| compound | space group | method | magnitude of e²qQ/h at the B site [MHz] | maximum boron nuclear quadrupole resonance (NQR) frequency [MHz] |
|---|---|---|---|---|
| C16H16BLiO20 | I-4 | r2SCAN+rVV10 | 0.468 | 0.234 |